Computed values

InGaAl3P5 (space group Cm), neutral P vacancy (site 2 of 5), 30-atom cell, from the pure elements by GGA-PBEsol -> ΔE_f 4.1 eV
AgInTe2(010) slab (space group No. 33), 9.1 Å film by r²SCAN+D3(BJ)-ATM -> E_vac − E_VBM 5.5 eV